| formula | system | method | highest harmonic wavenumber [cm-1] |
|---|---|---|---|
| aqueous-phase [Au(NH3)3(H2O)]3+ | SP-4 geometry, singlet spin state | B3LYP-D4/C-PCM with no outer waters | 3710 |